DFT results

r2SCAN+rVV10 run on La2GaSe (Cmcm) finished: product of resistivity and electron mean free path along the least favourable axis = 45.9 ×10⁻¹⁶ Ω m²
r2SCAN+rVV10 run on RbThSe2Cl (P2_1/m) finished: avg. Bader charge (Rb) = 0.84 e, avg. Bader charge (Th) = 2.32 e, avg. Bader charge (Se) = -1.21 e, avg. Bader charge (Cl) = -0.74 e
r2SCAN+rVV10 run on BaSrMnTe3 (Pnma) finished: net magnetization = 0.00 μB/atom
r2SCAN meta-GGA run on Sc6Sn2Ge (P-62m) finished: formation enthalpy = -0.71 eV per atom
r2SCAN meta-GGA run on YRu4P3 (P4/mmm) finished: first-neighbor distance r(Ru–P) = 2.29 Å, first-neighbor distance r(Y–Ru) = 3.09 Å
r2SCAN meta-GGA run on Sc3Pd12In (P4/mmm) finished: formation enthalpy = -0.77 eV per atom
r2SCAN shifted to the HSE06 gap run on Ti2VSe4 (Cm) finished: theoretical absorption threshold measured from the band-gap energy = 0.36 eV, direct absorption onset at α = 10 μm⁻¹ = 1.27 eV, α_dir(589 nm) = 42 per μm, η_max of an ideal 0.5 μm thick solar cell (direct transitions only) = 20.3 %
r2SCAN meta-GGA run on YCu3Ga2 (Cmmm) finished: C44 = 73.7 GPa, C55 = 60.7 GPa, C66 = 58.8 GPa
r2SCAN meta-GGA run on Y4CoRh3 (P4/mmm) finished: imaginary dielectric function ε_2 (interband only) at 3 eV = 11, imaginary dielectric function ε_2 (interband only) at 5 eV = 8.9
r2SCAN+rVV10 run on Na2PaSnTe4 (P2/m) finished: E_hull = 27 meV/atom, cohesive energy = 3.74 eV per atom, theoretical density = 5.85 g/cm3, formation energy per atom including spin-orbit coupling = -0.912 eV per atom
r2SCAN meta-GGA run on Na3RhCl6 (P-31c) finished: in-plane (ab) hole effective mass = 7.4 m₀, m_h* along c = 7.0 m₀
r2SCAN meta-GGA run on SrNi3Sn2 (P6_3/mmc) finished: Sr 4d partial density of states at the Fermi level per eV per Sr atom = 0.34, Ni 3d partial density of states at the Fermi level per eV per Ni atom = 0.56, Sn 5s partial density of states at the Fermi level per eV per Sn atom = 0.037, Sn 5p partial density of states at the Fermi level per eV per Sn atom = 0.28
r2SCAN meta-GGA run on EuHg3 (P63/mmc), 151Eu Mössbauer spectrum finished: isomer shift at Eu nuclei (EuF3 standard) = -10.1 mm/s, Eu quadrupole coupling constant = 1.79 mm/s, EFG tensor eigenvalue V_zz for Eu = 1.42 ×10²¹ V/m², η of the EFG at Eu = 0.00
r2SCAN meta-GGA run on Th3Al2C2 (I4/mmm) finished: electronic DOS at the Fermi energy = 0.30 per eV per atom
r2SCAN meta-GGA run on ScW4Mo5 (P4/mmm) finished: formation enthalpy = 0.04 eV per atom
r2SCAN meta-GGA run on ZrAgZn2 (P4/mmm) finished: C11 = 130 GPa, C12 = 96.2 GPa, C13 = 101 GPa, C33 = 117 GPa, C44 = 71.4 GPa, C66 = 62.6 GPa